{"formula": "K4OBrI", "sg": "I4mm", "xc": "DFT (LDA)", "remark": "doubtful: it includes the strain energy of another functional's geometry", "ΔHf [eV per atom]": -1.62}
{"formula": "tetragonal Y3Sc2InN6", "sg": "P4/mmm", "xc": "DFT (LDA)", "remark": "doubtful: it includes the strain energy of another functional's geometry", "ΔHf [eV per atom]": -1.81}
{"formula": "SrO", "sg": "P63/mmc", "case": "started as P63/mmc", "xc": "DFT-HSE06", "remark": "doubtful: it includes the strain energy of another functional's geometry", "ΔHf [eV per atom]": -2.73, "experiment": "SrO (Fm-3m): formation enthalpy -592 kJ/mol, or -3.07 eV/atom (298 K)"}
{"formula": "orthorhombic Y2ZrScP2", "sg": "Immm", "xc": "r²SCAN+D3(BJ)", "ΔHf [eV per atom]": -1.22}
{"formula": "orthorhombic CsVTe3", "sg": "C2221", "xc": "DFT-HSE06", "ΔHf [eV per atom]": -0.64}
{"formula": "monoclinic Cd3Al3Sb3SO2", "sg": "Cm", "xc": "DFT-PBEsol", "ΔHf [eV per atom]": -0.59}
{"formula": "monoclinic ordered SnZnSe1.5Te0.5", "sg": "Cm", "xc": "DFT (LDA)", "remark": "doubtful: it includes the strain energy of another functional's geometry", "ΔHf [eV per atom]": -0.34}
{"formula": "tetragonal Mg3Cd2ZnTe6", "sg": "P-4m2", "xc": "DFT-PBEsol", "ΔHf [eV per atom]": -0.59}
{"formula": "Ti2As", "sg": "I4/mmm", "xc": "DFT-r2SCAN", "ΔHf [eV per atom]": -0.95}
{"formula": "monoclinic ordered Sn0.5Si0.5HfO4", "sg": "C2/m", "xc": "DFT-PBEsol", "ΔHf [eV per atom]": -2.79}
{"formula": "rhombohedral Cd6MgTe7", "sg": "R3m", "xc": "SCAN", "remark": "doubtful: it includes the strain energy of another functional's geometry", "ΔHf [eV per atom]": -0.55}
{"formula": "tetragonal AgTlTe", "sg": "P4/nmm", "xc": "r²SCAN+SOC", "remark": "doubtful: it includes the strain energy of another functional's geometry", "ΔHf [eV per atom]": -0.21, "experiment": "AgTlTe (Pnma): formation enthalpy -62.8 kJ/mol, or -0.217 eV/atom (298 K, EMF)"}